Computed values

## bare Cu(111) versus methylated amorphous SiO₂ (a model of SiOCH), with 2.8 Si-CH₃ and 1.4 OH per nm², initial uptake of Si2Cl6 with no inhibitor, precursor supplied at 10 Pa
transition-state theory on optB88-vdW//r2SCAN+rVV10 (no better than guessing on published processes) results
remark: r2SCAN+rVV10 missed its lab check on sticking probabilities; first steps on ideal surfaces, not a film's selectivity; one patch of a glass that a learned potential made; the slab may have a lower form; this approach missed its lab check on selectivity; uptake on Cu(111) may be too low
base-10 logarithm of the uptake rate on Cu(111) relative to SiOCH at 250 °C: 1.4
base-10 logarithm of the uptake rate on Cu(111) relative to SiOCH at 400 °C: 1.2